DFT results

HSE06 gives GaAl3P2Sb2 (Cm) (+1% biaxial strain in the (001) plane) a maximum distance from Sb to its first-shell neighbors of 2.679 angstrom and an ε⊥ (normal to the (001) plane) of -0.743 %. r²SCAN predicts that In4GaSb2As3 (Cm) (-0.5% biaxial strain in the (100) plane) has a maximum distance from Sb to its first-shell neighbors of 2.826 angstrom and an ε⊥ (normal to the (100) plane) of 0.334 %. HSE06 predicts that CuAgSbO3 (Pc, no. 7) (at p = 10 GPa) has a maximum distance from Sb to its first-shell neighbors of 2.057 angstrom and a volumetric change of -10.61 %. PBEsol gives NaSbV4O12 (P-1, no. 2) (+3% isotropic strain within the (001) plane) a maximum distance from Sb to its first-shell neighbors of 2.318 angstrom and an ε⊥ (normal to the (001) plane) of -1.069 %. r²SCAN gives In3Ga3PSb5 (Pmm2, no. 25) (-2.4% isotropic strain within the (001) plane) a maximum distance from Sb to its first-shell neighbors of 3.858 angstrom and an ε⊥ (normal to the (001) plane) of 6.449 %. r²SCAN gives Cu6BiSbSe8 (Amm2, no. 38) a maximum distance from Sb to its first-shell neighbors of 2.689 angstrom. r2SCAN+rVV10 predicts that Pb3Sb2O8 (C2/m, no. 12) (-1.5% isotropic strain within the (001) plane) has a maximum distance from Sb to its first-shell neighbors of 1.920 angstrom and an ε⊥ (normal to the (001) plane) of 1.950 %. r²SCAN predicts that Au6InSb (Pmm2, no. 25) (+1.5% [100] uniaxial strain) has a maximum distance from Sb to its first-shell neighbors of 3.059 angstrom. r²SCAN gives Ni6Pd2Sn3Sb (Pmm2, no. 25) (+1% [001] uniaxial strain) a maximum distance from Sb to its first-shell neighbors of 2.931 angstrom and a ⟨ε⊥⟩ of -0.338 %. HSE06 predicts that Bi2SbS2 (C2/m, no. 12) (+1.5% isotropic strain within the (001) plane) has a maximum distance from Sb to its first-shell neighbors of 3.751 angstrom and an ε⊥ (normal to the (001) plane) of -1.196 %. r²SCAN gives Sr4Pd8Bi3Sb (Fmm2, no. 42) a maximum distance from Sb to its first-shell neighbors of 2.726 angstrom. r²SCAN gives sodium antimony disulfide (C2/m, no. 12) (-1.5% isotropic strain within the (001) plane) a maximum distance from Sb to its first-shell neighbors of 2.822 angstrom and an ε⊥ (normal to the (001) plane) of 0.884 %. r²SCAN gives Ga4Al4AsPSb6 (Cm, no. 8) (at p = 3 GPa) a maximum distance from Sb to its first-shell neighbors of 2.636 angstrom and a volumetric change of -4.570 %. HSE06 gives B8P6SbAs (Amm2, no. 38) (-1.2% [001] uniaxial strain) a maximum distance from Sb to its first-shell neighbors of 2.177 angstrom and a ⟨ε⊥⟩ of 0.234 %. r²SCAN gives In6PBi2Sb3 (Cm, no. 8) (+1% [001] uniaxial strain) a maximum distance from Sb to its first-shell neighbors of 2.928 angstrom and a ⟨ε⊥⟩ of -0.295 %. HSE06 predicts that K4Cu2AsSb (Amm2, no. 38) (-3% [100] uniaxial strain) has a maximum distance from Sb to its first-shell neighbors of 2.527 angstrom. r²SCAN gives InSb (Cmcm) a maximum distance from Sb to its first-shell neighbors of 4.051 angstrom. r²SCAN predicts that Cu6GaSb (Pmm2) has a maximum distance from Sb to its first-shell neighbors of 2.750 angstrom. r²SCAN gives In5SnSb2AsTe (P1, no. 1) (+1% isotropic strain within the (001) plane) a maximum distance from Sb to its first-shell neighbors of 2.876 angstrom and an ε⊥ (normal to the (001) plane) of -0.920 %. r2SCAN+D3(BJ) predicts that Sb2S7 (P-1, no. 2) (-1% isotropic strain within the (001) plane) has a maximum distance from Sb to its first-shell neighbors of 2.586 angstrom. HSE06 predicts that CaAgSb (Pnma, no. 62) (+0.5% isotropic strain within the (001) plane) has a maximum distance from Sb to its first-shell neighbors of 3.307 angstrom and an ε⊥ (normal to the (001) plane) of -0.406 %. r²SCAN predicts that RhSbS (Pmn21, no. 31) (+1.5% [100] uniaxial strain) has a maximum distance from Sb to its first-shell neighbors of 2.574 angstrom and a ⟨ε⊥⟩ of -0.449 %. r²SCAN predicts that Cr4SbP7 (P1, no. 1) (at p = 20 GPa) has a maximum distance from Sb to its first-shell neighbors of 2.616 angstrom and a volumetric change of -9.517 %. r²SCAN predicts that MoPSb (Cmc21) has a maximum distance from Sb to its first-shell neighbors of 2.809 angstrom.